Simulation summary

[DFT-r2SCAN] Na4Si5N8 (P21212): volume = 10.9 Å³/atom
[DFT-HSE06] zinc-blende BeSe (F-43m): energy of formation = -0.94 eV/atom